Within LAK ΔSCF on r2SCAN geometries, an O atom (neighbours Ga at 1.79 Å (which has 4 O), Ga at 1.97 Å (5 O), In at 2.11 Å (6 O)) in amorphous indium gallium oxide with an atomic In:Ga ratio of 1:2 (quenched sample no. 7, free of defects) (remark: not checked against measurements; a learned potential made the glass) is found to have an O 1s chemical shift in binding energy, referenced to the average of all O sites in the defect-free film of -0.68 eV.

Within RPBE//rev-vdW-DF2, the dissociation of adsorbed SiH2SiH2SiH2 into adsorbed SiH2SiH2 and SiH2 on the Si-terminated Mo5Si3(110) surface (remark: the saddle has no imaginary mode on a rigid slab) is found to have an ETS − EIS, with the adsorbed reactant as initial state of 0.92 eV.

single Pd atom on free-standing ML 1H-MoSe2 with a pair of nearest-neighbour vacant Se columns (at the site of strongest binding) was studied in r2SCAN+rVV10, where its out-of-plane distance from the center plane of the sheet equals 1.99 Å, its atoms-in-molecules (AIM) charge on Pd equals -0.19 e, its Hirshfeld moment on Pd equals 0.00 μ_B, its net spin magnetization equals 0.0 μ_B, its minimum Pd–Mo distance equals 2.63 Å and its minimum Pd–Se distance equals 2.79 Å.

an O vacancy holding one H in amorphous In-Ge oxide (In:Ge = 5:1) (average of 3 sites, each surrounded by 2 In + 1 Ge) was studied in DFT-HSE06 (remark: a learned potential made the glass; not checked against measurements; leaves out levels buried in the valence band; some of its traps are shallow in r2SCAN, and may ionise in a larger cell), where its ε_def − E_CBM (occupied Kohn-Sham level), q = -1 equals -0.99 eV.

Within PBEsol ΔSCF on r2SCAN+rVV10 geometries, a surface Mg atom (bonded to 5 O; 2.2 Å below the adsorbate-free surface's top heavy atom) beside reacted NF3 (split into FN (on Mg and O) and 2 × F (on Mg)) on pristine MgO (100) facet (at a coverage of 0.71/nm²) (remark: its lab check passed, but had no case like this; its calibration, in a metal, may not carry over; other products may be lower) is found to have a Mg 2p3/2 binding energy (referenced to the vacuum level of the adsorbate-free surface, calibrated to one measured line) of 53.49 eV.

the HF-induced splitting of the Si–N bond in a water-solvated silicon nitride cluster (Si(OH)3-NHSi(NH2)3) (3 additional explicit H₂O, etchant at 1 mol L⁻¹, associative reaction path) was studied in PBE0-D3(BJ)/SMD//B3LYP-D4 (remark: this method missed its lab check; the change with temperature is unreliable; ωB97M-V's Si-N barriers are far below those from measured etch rates), where its log10 k (Eyring, per bond, k in s⁻¹, 80 °C, 1 M etchant) equals 4.5.

A carbon–silicon defect pair (C(O)–Si(Hf)) in HfZrO4 in #7 (polar orthorhombic phase, Hf and Zr in alternate (001) planes, charge -2, at a 4-fold site of O, C1 symmetry, local vibrational mode: the highest of 3) was studied in DFT-r2SCAN (remark: its lab check passed, but had no case like this; the structure may be metastable in r2SCAN), where its ²⁸Si→³⁰Si isotope shift of the harmonic frequency for the defect's Si atom equals -3.6 cm-1, its change in harmonic wavenumber when the defect's carbon-12 atom is replaced by carbon-13 equals -22.1 cm-1 and its harmonic wavenumber shift Δν for ¹⁸O-for-¹⁶O substitution at one oxygen atom 1.70 Å from the defect's silicon equals -6.2 cm-1.

Within DFT-r2SCAN, silver substituting for indium (Ag(In)) in cubic In2O3 (6-fold O-coordinated In site, mean distance 2.18 Å, total magnetic moment 1 μB for q = +1 and 0 μB for q = 0, metastable configuration for q = 0) (remark: a lower electronic state was found; the host also self-traps holes; such energies were too low in their lab check) is found to have a vertical photoluminescence energy for hole capture at charge 0 of 0.05 eV and a vertical excitation energy from the VBM to the defect level, initial charge state +1 of 1.53 eV.